{"compound": "gamma-nitrogen (N)", "system": "P = 4 GPa", "method": "MVS", "electron effective mass [m_e]": 0.95}
{"compound": "monoclinic PbCd2ZnSe4", "space_group": "Cm, monoclinic", "method": "DFT (LDA)", "electron effective mass [m_e]": 0.18}
{"compound": "tetragonal GeSn2Zn3O6", "space_group": "P4mm, tetragonal", "system": "keeping the CdSn2Zn3O6 lattice", "method": "rev-vdW-DF2", "electron effective mass [m_e]": 0.57}
{"compound": "trigonal AlGaN2", "space_group": "P3m1, trigonal", "system": "+2.4% strain along [11-20], no Poisson relaxation", "method": "DFT-r2SCAN", "electron effective mass [m_e]": 0.24}